Simulation summary

a P vacancy near the interface of Al2O3 on In-terminated InP(001), 2.0 Å into the InP from interface 1, the upper cation-terminated (001) face of InP against Al2O3; TASK (remark: one site in one model; includes a wider rearrangement of the stack; the same calculation in HSE06 missed its lab check); thermodynamic charge transition level ε(+1/0) referenced to the InP valence band maximum: 0.94 eV; thermodynamic charge transition level ε(0/-1) referenced to the InP valence band maximum: 1.15 eV